an InAlAsSb(11-20) slab in R3m, No. 160 (7.9-Å-thick slab) was studied in PBE, where its surface energy equals 0.24 J/m2. Within PET-MAD-S 1.6+D3(BJ) (machine-learned potential), AlNbAs2Br2 in Pm, No. 6 (remark: without LO-TO splitting) is found to have a top optical phonon of 320 cm-1. A substitutional O impurity at the N site in Ti2MoCN2 in P-6m2, No. 187 (1/8 substitution) was studied in PBEsol, where its lattice constant a equals 2.882 Å, its lattice constant c equals 8.290 Å, its mean distance from the doped site to its 6 nearest neighbours equals 2.203 Å and its change in volume per atom equals 0.248 %. Sb substituting for Si (site 4 of 5) in Sn3Si5 in R3m (under +1.6% of biaxial strain in the (0001) plane, 1 in 20) was studied in LDA, where its density of states within about 0.4 eV of the Fermi level equals 0.111 states/eV per atom.